Simulation summary

At the r2SCAN level, monoclinic Al3W4Zr2C3 (C2/c) shows an average volume of zirconium atoms by Bader partitioning of 14.2 Å3, an average volume of tungsten atoms by Bader partitioning of 18.8 Å3, an average volume of aluminum atoms by Bader partitioning of 11.8 Å3 and an average volume of carbon atoms by Bader partitioning of 10.2 Å3. At the r2SCAN level, Sc3Zn2Al2 (C2/m) shows an ε″ (interband, 0.5 eV) of 49, an ε″ (interband, 0.75 eV) of 41, an ε″ (interband, 1 eV) of 36, an ε″ (interband, 1.25 eV) of 31, an ε″ (interband, 1.5 eV) of 25 and an ε″ (interband, 2 eV) of 21. According to r2SCAN, HfNbGe (Pnma) has a Vzz(Hf) of 4.39 ×10²¹ V/m², a Hf-site field-gradient asymmetry parameter of 0.39, a Hf quadrupolar coupling constant CQ (absolute value) of 358 MHz, a position of the highest-frequency peak in the hafnium NQR spectrum of 75.5 MHz, a Vzz(Nb) of -2.47 ×10²¹ V/m² and a Nb-site field-gradient asymmetry parameter of 0.06. According to r²SCAN+U, monoclinic WCrSr2O6 (P21/c) has a band gap pressure coefficient of -17.6 meV/GPa, a calculated hydrostatic deformation potential of the gap (dE_g/dlnV) of 3.17 eV, a logarithmic volume derivative of the magnetic moment of 0.37 and a hydrostatic bulk modulus of 180 GPa. At the r²SCAN+U level, monoclinic MoGa2ScO6 (C2/c) shows a stiffness coefficient c46 of 8.9 GPa. At the HSE06 level, RbGeSbO5 (Pna21) shows a calculated Eg of 4.31 eV. According to r2SCAN, rhombohedral SnIn3Cu8 (R3m) has a NN Cu–Cu separation of 2.50 angstrom, a shortest Cu–In distance of 2.89 angstrom and a shortest Cu–Sn distance of 2.93 angstrom. According to r2SCAN, monoclinic ZrY5 (Cm) (remark: metallic, and in good metals electrons carry most of the heat) has a ratio of bulk modulus to shear modulus of 1.56, a longitudinal sound velocity of 4.27 km/s, a transverse sound velocity of 2.51 km/s, a Debye sound velocity vD of 2.78 km/s, a T_Debye of 262 K and a κ_min of 0.52 W/m-K. At the HSE06 level, monoclinic CoCuTeO6 (Pc) shows a calculated smallest direct gap of 2.17 eV and a calculated band gap including spin-orbit coupling of 2.01 eV. At the r2SCAN level, orthorhombic Au6AgMg5 (Immm) shows a formation energy of -0.53 eV per atom. According to HSE06, monoclinic Cu2(SeO3)2·H2O (P21/c) has a calculated Eg of 3.66 eV. According to r²SCAN + SOC, orthorhombic La2SiO4Se (Pbcm) has a band gap Eg including spin-orbit coupling (r2SCAN) of 2.87 eV. At the r2SCAN level, tetragonal Al2CuRh2MnTi2 (P-4m2) shows an average volume of titanium atoms by Bader partitioning of 9.3 Å3, an average volume of manganese atoms by Bader partitioning of 15.0 Å3, an average volume of rhodium atoms by Bader partitioning of 22.6 Å3, an average volume of copper atoms by Bader partitioning of 15.2 Å3 and an average volume of aluminum atoms by Bader partitioning of 6.9 Å3. At the r2SCAN level, M'-terbium orthotantalate shows a valence-band hole effective mass at an angle of 38° to c of 1.3 mₑ, a hole mass along the b-axis of 3.1 mₑ and a hole effective mass at 38° from the normal to the bc plane of 4.0 mₑ. At the r²SCAN+rVV10 level, triclinic Ag2SbTe5 (P-1) shows a ρ × λ (worst axis) of 16.0 ×10⁻¹⁶ Ω m². According to r2SCAN, orthorhombic CoErC2 (Amm2) has a 5d-projected electron count per Er site in the occupied bands of 2.0, an Er 5d-band center vs. EF (occupied states) of -4.04 eV, a 3d-projected electron count per Co site in the occupied bands of 7.8, a Co 3d-band center vs. EF (occupied states) of -1.89 eV, a 2p-projected electron count per C site in the occupied bands of 3.3 and a C 2p-band center vs. EF (occupied states) of -5.24 eV.